Calculated properties

reaction Ru(EtCp)2* + O* → Ru(EtCp)* + cyclo[C(CH2CH3)(O)CHCHCHCH]* on Ru(0001) precovered with 5.0 O per nm², cell cross-section 1.59 nm^2 | harmonic transition-state theory on rev-vdW-DF2 (remark: this method missed its lab check on clean surfaces' barriers; DFT didn't follow the whole path; may be too fast, as any rise to the separated fragments isn't counted) | log10 of the forward rate constant in s⁻¹ (200 °C, per site at unit coverages) -10.7 | log10 of the forward rate constant in s⁻¹ (300 °C, per site at unit coverages) -6.6 | log10 of the forward rate constant in s⁻¹ (400 °C, per site at unit coverages) -3.8
dissociation step *CCCHCHCC → *CCHCHCC + *C on the (321) facet of Mo | harmonic transition-state theory on rev-vdW-DF2 (remark: this method missed its lab check on barriers) | log10 of the forward rate constant in s⁻¹ (200 °C) 3.7 | log10 of the forward rate constant in s⁻¹ (300 °C) 5.3 | log10 of the forward rate constant in s⁻¹ (400 °C) 6.5 | log10 of the backward rate constant in s⁻¹ (300 °C, per site at unit coverages) 2.6